According to HSE06, hexagonal Hf₄GaAlN₂ [P-6m2] (at the lattice parameters of Ti₄GaAlN₂) has a density of states within about 0.2 eV of the Fermi level of 0.261 states/eV per atom.
At the PBEsol level, cubic MgAu₂Sn [Fm-3m] shows a volume of 19.0 Å³/atom.